Simulation summary

SOGGA11 gives Tl₄O₄Cl₂IBr (#42) (remark: doubtful: it includes the strain energy of another functional's geometry) a Tl₂O₂ClBr–Tl₂O₂ClI mixing energy (Pmm2 endmembers as reference) of -6.379 meV/atom.